Computed values

According to HISS, ScRhGe (P-62m) (ε = +1.6% along [11-20], all other strain components zero) has a DOS near E_F (about ±0.2 eV) of 0.220 states/eV per atom, an elastic strain energy of 3.738 meV atom⁻¹ and a tension-positive uniaxial stress of 4.483 GPa. At the hybrid DFT (HSE06) level, La2RhNiB2N2 (P-4m2) shows a DOS near E_F (about ±0.2 eV) of 0.210 states/eV per atom, a Voigt–Reuss–Hill shear modulus of 81.90 GPa, a VRH-averaged elastic modulus E of 211.7 GPa, an elastic tensor component C11 of 254.2 GPa, an elastic tensor component C12 of 119.7 GPa and an elastic tensor component C13 of 121.1 GPa. At the DFT (PBEsol) level, Ti6CSe2 (C2/m) shows a DOS near E_F (about ±0.2 eV) of 0.689 states/eV per atom. According to r2SCAN+D3(BJ)-ATM, ordered ScSe0.2Te0.8 (R-3m) has a DOS near E_F (about ±0.2 eV) of 0.706 states/eV per atom. According to WC, Mn2CuGa (P4/mmm) has a DOS near E_F (about ±0.2 eV) of 0.854 states/eV per atom, a Fermi-surface average of v_F of 2.858 10⁵ m/s, a near-E_F spin polarization of -26.60 % and a largest local spin magnetic moment μ_spin of 2.661 μ_B. According to OFR2, NaS8 (Cm) (external pressure of 1.5 GPa) has a DOS near E_F (about ±0.2 eV) of 0.248 states/eV per atom. According to hybrid DFT (HSE06), ordered Hf0.25Zr0.75N (C2/m) has a DOS near E_F (about ±0.2 eV) of 0.249 states/eV per atom. According to DFT (PBEsol), Hf4InC2Sb (P-6m2) (at 2.5 GPa) (remark: doubtful: the average over energy may be far from the value at the Fermi level itself, and can even change the other way) has a DOS near E_F (about ±0.2 eV) of 0.322 states/eV per atom. At the DFT (r2SCAN) level, Pd7Ag (Fm-3m) shows a DOS near E_F (about ±0.2 eV) of 1.559 states/eV per atom, a Voigt–Reuss–Hill shear modulus of 43.79 GPa, a VRH-averaged elastic modulus E of 121.1 GPa, an elastic tensor component C11 of 205.1 GPa, an elastic tensor component C12 of 155.9 GPa and an elastic tensor component C44 of 64.41 GPa. At the DFT (r2SCAN) level, Ru3CoAl4 (Cmmm) shows a DOS near E_F (about ±0.2 eV) of 0.649 states/eV per atom. According to hybrid DFT (HSE06), Sc2InS (R-3m) has a DOS near E_F (about ±0.2 eV) of 0.384 states/eV per atom, a Fermi-surface average of v_F of 4.740 10⁵ m/s, a Voigt–Reuss–Hill shear modulus of 49.09 GPa, a VRH-averaged elastic modulus E of 122.8 GPa, an elastic tensor component C11 of 142.4 GPa and an elastic tensor component C12 of 32.13 GPa. At the DFT (r2SCAN) level, Ca6Cr2O (Fm-3m) (remark: not the ground state) shows a DOS near E_F (about ±0.2 eV) of 0.593 states/eV per atom, a near-E_F spin polarization of -17.12 % and a largest local spin magnetic moment μ_spin of 4.676 μ_B. According to PBEsol+SOC, Ni2Cu (Immm) has a DOS near E_F (about ±0.2 eV) of 1.564 states/eV per atom, a largest local spin magnetic moment μ_spin of 0.441 μ_B and a largest orbital moment magnitude on any atom of 0.044 μ_B. At the DFT (PBEsol) level, LiMoPO (Pmma) ((100) biaxial strain, ε = -1.2%) shows a DOS near E_F (about ±0.2 eV) of 0.627 states/eV per atom, an elastic strain energy of 2.526 meV atom⁻¹ and a mean in-plane stress (negative in compression) of -2.263 GPa. According to DFT (PBEsol), Al2Te5 (C2/m) (on the lattice of Tl2Te5) has a DOS near E_F (about ±0.2 eV) of 0.512 states/eV per atom. At the vdW-DF-cx level, Pt5PdZn4 (P4/mmm) shows a DOS near E_F (about ±0.2 eV) of 0.421 states/eV per atom. According to DFT (PBEsol), InGa2B2Bi5 (R3m) (+3.6% biaxial strain in the (0001) plane, other dimensions held) has a DOS near E_F (about ±0.2 eV) of 0.213 states/eV per atom and a mean in-plane stress (negative in compression) of 3.261 GPa. According to revTPSS, Ti2TlN (R3m) has a DOS near E_F (about ±0.2 eV) of 0.600 states/eV per atom and a Fermi-surface average of v_F of 2.573 10⁵ m/s. According to MS-PBEl, MoSiO2 (P3m1) (at 4 GPa) has a DOS near E_F (about ±0.2 eV) of 0.293 states/eV per atom and a Fermi-surface average of v_F of 5.969 10⁵ m/s. At the DFT (PBEsol) level, Sc2NiAg (P4/mmm) shows a DOS near E_F (about ±0.2 eV) of 0.740 states/eV per atom and a Fermi-surface average of v_F of 4.803 10⁵ m/s. According to optB86b-vdW, CsNaBi3 (Fmmm) has a DOS near E_F (about ±0.2 eV) of 0.390 states/eV per atom. At the DFT (LDA) level, TaPd2Au (R-3m) shows a DOS near E_F (about ±0.2 eV) of 0.671 states/eV per atom and a Fermi-surface average of v_F of 5.480 10⁵ m/s. At the mBEEF level, CaCu (Pm-3m) shows a DOS near E_F (about ±0.2 eV) of 0.780 states/eV per atom and a Fermi-surface average of v_F of 5.996 10⁵ m/s. At the DFT (PBEsol) level, Mg3RuAu2 (P4/mmm) shows a DOS near E_F (about ±0.2 eV) of 0.559 states/eV per atom. At the r2SCAN+rVV10 level, AgZn5 (Cmmm) (ε = -2.25% along [010], all other strain components zero) shows a DOS near E_F (about ±0.2 eV) of 0.271 states/eV per atom, an elastic strain energy of 3.707 meV atom⁻¹ and a tension-positive uniaxial stress of -3.636 GPa. At the DFT (PBEsol) level, NaAg2GeSi (I4mm) (cell parameters taken from SrAg2GeSi) shows a DOS near E_F (about ±0.2 eV) of 0.440 states/eV per atom. According to DFT (r2SCAN), Fe7Ni3 (C2/m) (uniaxially strained by +2% along [001]) has a DOS near E_F (about ±0.2 eV) of 0.731 states/eV per atom, a near-E_F spin polarization of -65.72 % and a largest local spin magnetic moment μ_spin of 2.810 μ_B. At the DFT (PBEsol) level, Lu2NiGa (P4/mmm) shows a DOS near E_F (about ±0.2 eV) of 0.528 states/eV per atom and a Fermi-surface average of v_F of 4.538 10⁵ m/s. At the r2SCAN+D3(BJ) level, NbPtS4 (P2/m) shows a DOS near E_F (about ±0.2 eV) of 0.582 states/eV per atom. According to DFT (r2SCAN), CoNi3 (I4/mmm) has a DOS near E_F (about ±0.2 eV) of 1.151 states/eV per atom, a Fermi-surface average of v_F of 2.838 10⁵ m/s, a near-E_F spin polarization of -76.11 %, a largest local spin magnetic moment μ_spin of 1.959 μ_B and an orbital moment m_orb of the most strongly magnetic element of 0.082 μ_B. In the lab, CoNi3 (Fm-3m) shows an ordered moment of 1.9 μB (for Co, neutron diffraction). At the DFT (r2SCAN) level, Hf2Zr2N3 (R3m) (ε = +1.6% along [0001], all other strain components zero) shows a DOS near E_F (about ±0.2 eV) of 0.632 states/eV per atom, an elastic strain energy of 4.007 meV atom⁻¹ and a tension-positive uniaxial stress of 6.128 GPa. At the SCAN level, Li8Hg (I4/mmm) (remark: doubtful: the k-mesh, or the interpolation on it, may be too coarse) shows a DOS near E_F (about ±0.2 eV) of 0.374 states/eV per atom.